| Compound | Space group | Case | Method | Remark | Result |
|---|---|---|---|---|---|
| parallel-plate capacitor of wurtzite-type AlN(0001) with both Rh(110) plates grounded | - | 8 cation planes thick, fcc Rh strained to fit the film, abrupt single-domain model | spin-polarized r2SCAN+rVV10 on geometries relaxed without spin | the same calculation in r2SCAN+rVV10 missed its lab check; includes any change in the interface's bonding | change in the electron barrier on polarization switching (pointing away from the electrode minus toward it) 1.07 eV |
| ligand redistribution MoI₄(g) + Si₂H₆(g) → MoHI₃(g) + SiH₃SiH₂I(g) | - | - | r2SCAN-D4//ωB97X-D3(BJ) | not checked against measurements | reaction enthalpy at 298 K 54.7 kJ/mol |
| cyclic adsorbate cyclo[BBB] on a Ru(0001) slab | - | - | RPBE//rev-vdW-DF2 | the same calculation in rev-vdW-DF2 missed its lab check; some starts fell apart, so it may be short-lived | formation energy (against BH3(g) and H2(g)) -2.35 eV |
| V_O near the interface of m-HfO₂ (001) over amorphous SiO₂ | - | 0.6 Å into the amorphous SiO2 from interface 2, at a site bonded to 1 Hf + 1 Si | HSE06 | one site in one model | net spin moment (charge state -2) 0.00 μB; shortest distance across the vacancy, Si-Hf (charge state -2) 2.71 Å |
| self-trapped holes (a peroxide at charge +2) in amorphous InGaZnO4 of low density (5.53 g/cm³) | - | on atoms within a few Å of an O site at the top of the valence band, originally bonded to Ga at 1.83 Å, Zn at 1.90 Å, Zn at 1.91 Å | HSE06 | a learned potential made the glass; not checked against measurements, and a related check on crystals missed; a single hole may be bound too weakly; one site in one model | transition level below conduction band (+2/+1) 1.89 eV; transition level below conduction band (+1/0) 2.19 eV; transition level above valence band (+2/+1) 0.78 eV; transition level above valence band (+1/0) 0.48 eV |
| YNiGa₂ | Cmcm, orthorhombic | r2SCAN structure, axes a < c < b | r2SCAN + spin-orbit coupling + Boltzmann transport with a constant relaxation time | the same calculation in r2SCAN missed its lab check on Hall coefficients for a constant mean free path; so anisotropic that a polycrystal's value can lie far from the mean | ordinary weak-field Hall coefficient at 295 K (negative if electron-like) (field along a) 0.838 ×10⁻¹⁰ m³/C; ordinary weak-field Hall coefficient at 295 K (negative if electron-like) (field along b) 2.88 ×10⁻¹⁰ m³/C; ordinary weak-field Hall coefficient at 295 K (negative if electron-like) (field along c) 3.77 ×10⁻¹⁰ m³/C; ordinary weak-field Hall coefficient at 295 K (negative if electron-like) (averaged over directions) 2.50 ×10⁻¹⁰ m³/C |
| [Ru(NO₃)(H₂O)₅]+ in water | - | octahedral, singlet, ligand bound by 1 O; ligand, in any protonation state: nitrate | B3LYP-D4/C-PCM with no outer waters | - | highest harmonic wavenumber 3801 cm-1 |
| bond-breaking step MoOCl₄* → MoOCl₃* + Cl* on silicon-precovered molybdenum (110), 10.7 Si nm⁻² | - | 1.12 nm² cell | harmonic transition-state theory on r2SCAN+rVV10//rev-vdW-DF2 | the same calculation in rev-vdW-DF2 missed its lab check on clean surfaces' barriers; the surface itself rearranges; an adsorbed state may be short-lived; it may split as it lands; a ligand has nearly left the adsorbed molecule; may be too fast, as any rise to the separated fragments isn't counted | log10 of the forward rate constant in s⁻¹ (200 °C) 10.9; log10 of the forward rate constant in s⁻¹ (300 °C) 11.1; log10 of the forward rate constant in s⁻¹ (400 °C) 11.2 |
| amorphous In-Ga-Zn-O (In:Ga:Zn = 3:1:1) | - | O atom (bonded to 2 In and 2 Ga; to 2 In and 1 Ga without the defect; 3.69 Å from the defect) at an O vacancy holding two H (charge 0; as two H on metals; the missing O was bonded to 1 In and 3 Zn; nearest metals Zn at 1.9 Å, Zn at 2.1 Å, In at 2.1 Å, Zn at 2.8 Å and Zn at 3.3 Å) | LAK on r2SCAN geometries | such values missed their lab check; a learned potential made the glass | quadrupole coupling C_Q of ¹⁷O 2.46 MHz |
| Co adatom on a free-standing 1H-MoTe₂ monolayer containing a single top-layer Te vacancy | - | - | rev-vdW-DF2 on r2SCAN+rVV10 geometries | the same calculation in r2SCAN+rVV10 missed its lab check | binding energy (at its deepest site, against the free atom, positive if bound) 4.49 eV; energy relative to the free atom (at the transition state for passing through) -1.61 eV; energy relative to an adatom on the pristine sheet (at its deepest site) -2.13 eV; energy relative to an adatom on the pristine sheet (at the transition state for passing through) 0.75 eV |
| layered hexagonal (held flat) GaN with Sc on 33.3% of the cation sites | - | clamped to the wurtzite phase's (0001) plane at +1% biaxial strain, one quasi-random Ga32Sc16N48 cell | r2SCAN | not checked against measurements | energy relative to the wurtzite film 272.6 meV per formula unit |
| clean Si(001)-(2×1) surface | - | reaction SiHCl3(g) → SiCl3* + H* (dissociative adsorption) at neighbouring atoms of two dimers in one row (bare Ge and bare Ge), 2.36 nm² cell | r2SCAN+rVV10 | not checked against measurements | adsorption energy before reaction (negative if bound) -0.43 eV |
| hydroxylated α-Al2O3(0001), with 15.3 bridging OH per nm² | - | adsorbed product of the step O-H* + MoCl5 → O-MoCl4* + HCl, coverage 0.73 per nm² | r2SCAN on r2SCAN+rVV10 geometries | the product may have lower forms | shift of the vacuum level by the adsorbate (relative to the adsorbate-free surface) 1.57 eV |
| gas-phase reaction Mo(NtBu)2(OiPr)2 → Mo(NtBu)2H(OiPr) + Me2CO | - | - | ωB97M(2)//PBE0-D3(BJ) | not checked against measurements; the saddle lies below the separated products | activation enthalpy at 298 K (one step) 139.0 kJ/mol |
| the gas-phase dissociative electron attachment e⁻ + Ta(NEt)F3 → Ta(NEt)F2 + F⁻ | - | - | B2GP-PLYP-D3(BJ)//ωB97X-D3(BJ) | not checked against measurements | thermochemical threshold energy at 0 K 3.15 eV |
| bare TiN(100) | - | dicarbonyl(methylcyclopentadienyl)(nitrosyl)molybdenum adsorbed on a full inhibitor layer of acetylacetone (enol) (bound by Hacac → C5H7O2* + ½ H2; 3.4 per nm²), less one molecule per cell,, 1.78 nm² cell | r2SCAN+rVV10 | it binds more strongly between the inhibitors | shortest distance from the molecule's Mo to an inhibitor's H 3.16 Å; height of the precursor's Mo above the undisturbed layer's top heavy atom 2.4 Å; net Bader charge of the adsorbed molecule -0.13 e |
| 2H-WS₂ | P6₃/mmc, hexagonal | defect pair of a missing sulfur atom and a nitrogen substitutional on sulfur, 2H polytype, at the measured lattice, charge +1, atom: N with 3 W at 1.94 Å, part of the defect | r2SCAN ΔSCF | such values missed their lab check | core-level N 1s binding-energy shift (relative to N on S's site at charge -1) 2.45 eV; initial-state part of the N 1s shift (relative to N on S's site at charge -1) 2.37 eV; final-state (screening) part of the N 1s shift (relative to N on S's site at charge -1) 0.08 eV |
| amorphous In-Ga-Zn-O (In:Ga:Zn = 1:3:2) | - | O atom (neighbours Ga at 1.81 Å (which has 3 O), In at 2.07 Å (5 O), In at 2.17 Å (6 O); 2.75 Å from the defect) at an O vacancy (charge +1; the missing O was bonded to 2 Ga and 1 Zn; nearest metals Ga at 1.7 Å, Ga at 1.8 Å, Zn at 2.0 Å, Ga at 2.7 Å and Zn at 3.4 Å) | LAK on r2SCAN geometries | a learned potential made the glass; this form is never the stable one in HSE06 | net s spin on the atom (in its PAW sphere) 0.004 electrons; net p spin on the atom (in its PAW sphere) 0.044 electrons |
| cleavage of chlorine from surface-bound AlCl₃F, with AlCl₂F and Cl both staying adsorbed, on RuAl(100) terminated by aluminum | - | - | harmonic transition-state theory on r2SCAN+rVV10//rev-vdW-DF2 | the same calculation in rev-vdW-DF2 missed its lab check on barriers | log10 of the forward rate constant in s⁻¹ (200 °C) 10.1; log10 of the forward rate constant in s⁻¹ (300 °C) 10.6; log10 of the forward rate constant in s⁻¹ (400 °C) 10.9; log10 of the backward rate constant in s⁻¹ (300 °C, per site at unit coverages) 10.5 |
| interstitially dissolved N at the (103)[010] symmetric tilt boundary in C11b MoSi₂ | - | one solute atom per 0.99 nm² | RPBE | not checked against measurements | Rice-Wang change in the work of separation per solute atom (negative if embrittling) (solute at its most stable site on either fracture surface) -2.78 eV |
| gaseous Ti(NH2)3 | - | name: triamidotitanium | r2SCAN-D4//ωB97X-D3(BJ) | not checked against measurements | vertical ionization energy 6.30 eV; adiabatic ionization energy 6.19 eV |
| gas-phase dissociation EtCHO → CH3CHCHO + H | - | parent molecule: propanal | CCSD(T)//ωB97X-D3(BJ) | not checked against measurements | bond dissociation energy at 0 K 3.84 eV |
| amorphous In-Ga-Zn-O (In:Ga:Zn = 4:2:3) | - | O atom (bonded to 2 In and 2 Zn; to 3 In and 1 Zn without the defect; 1.95 Å from the defect) at an O vacancy (charge +2; the missing O was bonded to 2 In and 1 Zn; nearest metals Zn at 2.0 Å, In at 2.4 Å, In at 2.6 Å, In at 3.1 Å and Zn at 3.1 Å) | HSE06 on r2SCAN geometries | such values missed their lab check; a learned potential made the glass | quadrupole coupling C_Q of ¹⁷O 2.20 MHz |
| non-crystalline Si₃N₄ with 4.3 surface NH₂ and 4.3 surface NH per square nanometer | - | reaction N-H* + HfCp(OMe)3 → N-Hf(C5H5)(OMe)2* + MeOH (HfCp(OMe)3 = (cyclopentadienyl)trimethoxohafnium), 1.16 nm² cell | r2SCAN+rVV10 | this method missed its lab check on barriers; its edge-sharing tetrahedra may be unusually reactive; one patch of a glass that a learned potential made; the slab has a lower form | activation barrier (from the adsorbed state) 0.70 eV; transition-state energy (relative to the separated reactants) -0.62 eV |
| W in place of one Al atom 4.3 Å below the Al/Rh-terminated RhAl(110) surface | - | - | RPBE on rescaled rev-vdW-DF2 geometries | the same calculation in rev-vdW-DF2 missed its lab check on pure metals | substitution energy (W taken from solid W, Al returned to solid Al) 3.25 eV |
| W | Im3̄m, cubic | solute Ag atoms | r2SCAN | this method missed its lab check on differences between solutes | equilibrium activation energy of diffusion by vacancies, from its most stable site 4.95 eV |
| aqueous cleavage of the Si-H bond of Si-H at a corner of a ten-atom cage cut from silicon and capped with H, as on a (111) face (a cluster model of silicon) by water | - | 3 further explicit waters, in pure water, associative path | ωB97M-V/C-PCM//B3LYP-D4 | this method missed its lab check; the change with temperature is unreliable | log10 of the Eyring rate per bond in s⁻¹ (80 °C, in pure water) -11.9; log10 of the Eyring rate per bond in s⁻¹ (160 °C, in pure water) -9.0 |
| Hf₀.₅Zr₀.₅O₂ in the tetragonal P42/nmc structure with V replacing 6.25% of the cations and N replacing 3.12% of the anions | - | stress-free, one quasi-random Hf15Zr15V2O62N2 cell | r2SCAN+rVV10 | - | density 8.049 g/cm³ |
| aqueous conversion of [Sn(HO2)(OH)4(H2O)]⁻ (octahedral, singlet, ligand bound by 1 O, protonated at O) to [Sn(H2O2)(OH)5]⁻ (octahedral, singlet, ligand bound by 1 OH, protonated at O and coordinated O) | - | balanced by liquid water; ligand, in any protonation state: peroxide | PBE0-D3(BJ)/SMD//B3LYP-D4 with no outer waters | not checked against measurements | standard Gibbs energy change at 25 °C 6.7 kJ/mol |
| gas-phase reaction WCl4 + NH3 → WCl3(NH2) + HCl | - | - | PBE0-D3(BJ) | - | magnitude of the transition state's imaginary frequency 510 cm-1; N-H distance in the transition state (breaking bond) 1.624 Å; W-Cl distance in the transition state (breaking bond) 2.679 Å; Cl-H distance in the transition state (forming bond) 1.381 Å; W-N distance in the transition state (forming bond) 1.996 Å |
| cyclo[C(CH2CH3)(SiH2)CHCHCHCH] adsorbed on Si-terminated CoSi2(111) | - | - | r2SCAN+rVV10//rev-vdW-DF2 | the same calculation in rev-vdW-DF2 missed its lab check | formation energy (against CH4(g), SiH4(g) and H2(g)) 6.46 eV |
| ZrO₂:Cr (Pca2₁, 6.25% cation-site substitution, 1.56% of O sites vacant for charge balance) | - | stress-free, one quasi-random Zr30Cr2O63 cell, single domain, axis 1 the long one and 3 along the polarization as counted from fluorite | PBEsol | not checked against measurements | piezoelectric constant d33 -3.3 pm/V; piezoelectric constant d31 -1.4 pm/V; piezoelectric constant d32 -2.5 pm/V; piezoelectric constant d15 -2.5 pm/V; piezoelectric constant d24 8.7 pm/V; piezoelectric constant d33,f of a clamped film (along c) -4.58 pm/V |